In-Ga-O in the amorphous phase (In:Ga at. ratio 1:2), Ga atom (bonded to 5 O; 2.67 Å from the defect) at interstitial H (charge -1; as a hydroxyl; nearest metals Ga at 2.4 Å, In at 2.6 Å, Ga at 2.7 Å, Ga at 2.8 Å and Ga at 3.1 Å) by r2SCAN (remark: such values missed their lab check; a learned potential made the glass; metals trap two of the electrons, and in HSE06 such forms are almost never as stable as charge +1; includes a lasting rearrangement of the glass) => ⁷¹Ga NMR quadrupolar coupling parameter C_Q 20.2 MHz, EFG asymmetry parameter η 0.34